Simulation summary

According to r2SCAN+rVV10, the O interstitial in rhombohedral dibismuth tritelluride (space group R-3m, rhombohedral) has a d_min(O–Bi), q = -2 of 2.25 angstrom.